1. surface reaction CH3I* → CH3* + I* on the Si-terminated MnP-type RhSi(011) surface (axes b < a < c): harmonic transition-state theory on r²SCAN+rVV10//rev-vdW-DF2 (remark: the same calculation in rev-vdW-DF2 missed its lab check on barriers) log10 of the rate constant of the forward reaction in s⁻¹ at 200 °C 6.3, log10 of the rate constant of the forward reaction in s⁻¹ at 300 °C 7.3, log10 of the rate constant of the forward reaction in s⁻¹ at 400 °C 8.0, base-10 logarithm of the per-site reverse rate constant in s⁻¹ at 300 °C and unit coverages -7.5, log10 of the reactive sticking coefficient at 300 °C -1.6
2. La-substituted AlN in the layered hexagonal phase, kept flat, with La at 8.33% cation-site occupancy, clamped to the wurtzite phase's (0001) plane at +3% biaxial strain, one quasi-random Al44La4N48 cell: LDA (remark: not checked against measurements) a 3.256 angstrom, c lattice parameter 4.422 angstrom
3. the Σ3 (771)/(113)[1-10] asymmetric tilt grain boundary in rock-salt MgO: HSE06 (remark: not checked against measurements) σGB (grain boundary energy) 1.867 J/m²
4. Mn at the Σ11 (113) symmetric tilt boundary about [1-10] in fcc Ir, substituting for Ir, 8.16 solute atoms per nm²: PBEsol Mn impurity moment 2.64 μB